Crystal & Symmetry & Case & Functional & Result \\
\hline
MnMoAs & P$\bar{4}$3m, #215 & - & SG4 & density of states within about 0.4 eV of the Fermi level 0.470 states/eV per atom \\
TiUCsTe$_5$ & Pmma, #51 & - & BEEF-vdW & density of states within about 0.4 eV of the Fermi level 0.714 states/eV per atom; spin polarisation near the Fermi level 51.76 %; largest spin moment on one atom 1.987 μB \\
AlZnAgPd & P$\bar{4}$3m, #215 & - & HSE06 & density of states within about 0.4 eV of the Fermi level 0.243 states/eV per atom \\
Ga$_6$Co$_5$V & Immm, #71 & +1% (010) biaxial strain & PBEsol & density of states within about 0.4 eV of the Fermi level 0.662 states/eV per atom; spin polarisation near the Fermi level 5.71 %; largest spin moment on one atom 1.522 μB; energy relative to the unstrained cell 1.185 meV/atom; mean in-plane stress, positive in tension 1.727 GPa \\